The (100) face of monoclinic ordered HfGe0.5Si1.5 [C2] (8.8 Å film) was studied in GGA-PBE, where its work function equals 4.02 eV. Within MACE-MPA-0 (machine-learned potential), tetragonal Pb3SnTeS3 [P4/mmm] is found to have a mean atomic volume of 28.7 Å^3/atom. Within GGA-PBE, La4AlFe3O12 [Im-3m] is found to have an average DOS within approximately ±0.4 eV of the Fermi level of 0.408 states/eV per atom, a spin polarisation of the electronic states near the Fermi level of -46.98 % and a largest on-site spin moment of 2.706 μ_B. PbGeO4 [Cmmm] was studied in SevenNet-0 (machine-learned potential), where its mean atomic volume equals 12.1 Å^3/atom. Within LDA, a two-dimensional structure of InGaSSe is found to have a mean 2D Young's modulus of 68.15 N/m. Within GGA-PBE, the (110) surface of zinc-blende HfC [F-43m] (3.6 Å film) is found to have an EA of 3.16 eV. wolframite-type scandium orthotantalate was studied in HSEsol, where its calculated band gap equals 5.68 eV. The (010) face of orthorhombic RuTiO4 [Cmmm] (10.0 Å film) was studied in GGA-PBE, where its net magnetization equals 0.25 μB per atom. Measurements on Nb (Im-3m) find a mean surface energy of 2.1 J/m² (high temperature, near melting point). Within GGA-PBEsol, the (001) face of bcc columbium (14.7 Å film) is found to have a specific surface energy of 2.63 J/m^2. tetragonal ordered Sc0.5Al0.5N [P4/mmm] was studied in RPBE, where its θD from elastic constants equals 946.9 K. In experiments on bulk SiC (cubic, F-43m), the smallest direct gap is 6.0 eV (300 K). Within GGA-PBEsol, the (10-10) surface of 2H-SiC [P63mc] (16.0 Å film, hydrogen-capped) is found to have a calculated minimum direct band gap of 2.796 eV. Experimentally, bulk YCu2 (Imma) has a band gap of 0 eV (a metal, no gap). Within GGA-PBEsol, the (100) face of orthorhombic YCu2 [Imma] (8.5 Å film) is found to have a calculated band gap of 0.00 eV. A neutral N self-interstitial in rocksalt hafnium(III) nitride [Fm-3m] (32-atom cell, N-rich) was studied in GGA-PBE (remark: doubtful), where its ΔEf equals 2.89 eV. A neutral Ge interstitial in SnGe3 [P-4m2] (32-atom cell) was studied in r²SCAN, where its average DOS within approximately ±0.4 eV of the Fermi level equals 0.243 states/eV per atom. Within GGA-PBEsol, cubic Li8Na4HgPb3 [Pm-3m] is found to have a ΔHf of -0.26 eV atom⁻¹. Within HSEsol, the (111) face of diamond cubic elemental silicon [Fd-3m] (12.6 Å film, hydrogen-capped) is found to have an E_vac − E_VBM of 5.18 eV.